Simulation summary

Crystal & Symmetry & Case & Theory & Remark & low-T effective defect formation energy, E$_{f}$^eff, for the on-stoichiometry crystal [eV] \\
\hline
Pt$_{2}$Al$_{3}$ & P-3m1, No. 164 & Pt self-interstitial & PBEsol + dilute-defect thermodynamics & not checked against measurements & 1.24 \\